According to DFT (PBEsol), half-Heusler BiNiLu has a shear modulus (Hill average) of 58.22 GPa, a Young's modulus (Hill average) of 145.3 GPa, an elastic constant C11 of 189.2 GPa, an elastic constant C12 of 49.48 GPa, an elastic constant C44 of 51.53 GPa and a Poisson's ratio (Hill average) of 0.248.

At the PW91 level, a free-standing 2D crystal of hafnium tin selenide HfSn2Se6 (biaxially strained in plane by +1.5%) shows an electron affinity of 5.6 eV.